First-principles data

| Crystal | Symmetry | System | Functional | Germanium Bader net charge at a total defect charge of +1 [e] |
|---|---|---|---|---|
| ordered AlSb0.125As0.875 | F-43m | Ge on the Al site, ordered-alloy host, Wyckoff position 16e, coordinated by 3 As and 1 Sb (mean bond length 2.49 Å) | DFT-r2SCAN | 0.41 |